Calculated properties

According to LDA, KHF₂ (space group I4/mcm, no. 140) (uniaxial strain ε = -0.75% along [100]) has a static dielectric constant of 5.
At the PBE level, MgCd₂Zn₂S₅ (space group R3m, no. 160) (under 4 GPa pressure) shows a static dielectric constant of 9.
In experiments on unstrained SnS2 (P-3m1), the static permittivity is 17.8 (in the basal plane, infrared reflectivity). According to PBE+D3(BJ), berndtite (SnS₂) (space group P3̄m1, no. 164) (ε_biax = +3% in the (0001) plane) (remark: doubtful) has a static dielectric constant of 17.
Experiment gives Mg2SiO4 (forsterite, Pnma) a static permittivity of 6.2 (298 K). According to r²SCAN, Mg₂SiO₄ (space group Fd3̄m, no. 227) has a static dielectric constant of 8.
According to PBEsol, NaSbF₆ (space group Fm3̄m, no. 225) (uniaxial strain ε = +0.8% along [110]) has a static dielectric constant of 4.
Experimentally, ZnO (P63mc) has a static permittivity of 9 (300 K, bulk). At the PBE+D3(BJ) level, ZnO (space group P6₃/mmc, no. 194) (remark: doubtful) shows a static dielectric constant of 11.
At the PBE+D3(BJ) level, GaAlSeS (space group P3m1, no. 156) (ε_biax = +1.2% in the (0001) plane) shows a static dielectric constant of 9.
According to PBEsol, BeS₂ (space group Cccm, no. 66) (+4.5% (001) biaxial strain, out-of-plane dimension fixed) (remark: doubtful) has a static dielectric constant of 9.